DFT results

With PBEsol, we obtain for a free-standing 2D crystal of PbGe₂Br₆ a conduction band minimum below the vacuum level of 4.26 eV.

With PBEsol, we obtain for the (110) surface of KAgC₂ (P4/mmm) (12.0 Å film) a conduction band minimum below the vacuum level of 2.89 eV.

Calculations on a free-standing 2D crystal of MnNiS₄ (C2/m) (2 layers) with HSE06 (remark: doubtful) yield a conduction band minimum below the vacuum level of 5.49 eV.

With PBEsol, we obtain for the (010) surface of PbSnSTe (Cm) (8.6 Å film) a conduction band minimum below the vacuum level of 3.83 eV.

With r²SCAN+rVV10, we obtain for the (001) surface of Na₄UO₅ (I4/m) (9.2 Å film) a conduction band minimum below the vacuum level of 2.15 eV.

With HISS+SOC, we obtain for the (001) surface of marrite (AgPbAsS₃) (3.6 Å film) a conduction band minimum below the vacuum level of 3.47 eV.

Calculations on a (100) slab of SrO₂ (about 10 Å thick, with S for the outermost O) with HSE06 yield a conduction band minimum below the vacuum level of 2.70 eV.

Calculations on the (100) surface of Cu₂SiS₃ (Imm2) (10.9 Å film) with MS0 yield a conduction band minimum below the vacuum level of 4.32 eV.

Calculations on the (112̄0) surface of Na₃SmBr₆ (R3̄) (3.7 Å film) with MS-B86bl yield a conduction band minimum below the vacuum level of 5.70 eV.

With LDA, we obtain for the (112̄0) surface of Pb₂O₃ (R3̄) (8.6 Å film) a conduction band minimum below the vacuum level of 5.29 eV.

With r2SCAN, we obtain for the (110) surface of NaO₂Cl (C2/c) (12.9 Å film) a conduction band minimum below the vacuum level of 2.10 eV.

With PBEsol, we obtain for the (100) surface of Al₂BP₂As (I4̄m2) (3.6 Å film) a conduction band minimum below the vacuum level of 3.58 eV.